With r²SCAN+rVV10, we obtain for Mg2CdZn2Se5 (Cmc21) a shear modulus of 20 GPa and a Young's modulus of 53 GPa.
Calculations on Ta8InC4 (C2/m) with r2SCAN meta-GGA yield a shear modulus of 111 GPa and a Young's modulus of 287 GPa.
Calculations on LuCuO2 (R-3m) with r²SCAN+U yield a shear modulus of 39 GPa and a Young's modulus of 108 GPa.
With r2SCAN meta-GGA, we obtain for Ta5Mo4Fe (P4/mmm) a shear modulus of 82 GPa and a Young's modulus of 219 GPa.
Calculations on 18R-tin diselenide with r²SCAN+rVV10 yield a shear modulus of 20 GPa and a Young's modulus of 50 GPa.
Calculations on CdZnPb2As4 (I-4) with r²SCAN+rVV10 yield a shear modulus of 24 GPa and a Young's modulus of 63 GPa.
With r²SCAN+rVV10, we obtain for ordered Sr0.8Ca0.2Te (I4/m) a shear modulus of 24 GPa and a Young's modulus of 59 GPa.
With r²SCAN+rVV10, we obtain for Bi4Sb3Te (P-3m1) a shear modulus of 19 GPa and a Young's modulus of 48 GPa.
Calculations on BaLaSmCuO5 (Cmmm) with r²SCAN+rVV10 yield a shear modulus of 65 GPa and a Young's modulus of 169 GPa.
Calculations on Cd2SiS4 (I-4) with r²SCAN+rVV10 yield a shear modulus of 21 GPa and a Young's modulus of 53 GPa.
With r2SCAN meta-GGA, we obtain for PdSn (P63/mmc) a shear modulus of 30 GPa and a Young's modulus of 84 GPa.
With r²SCAN+U, we obtain for BaMn6O12 (C2/m) a shear modulus of 47 GPa and a Young's modulus of 128 GPa.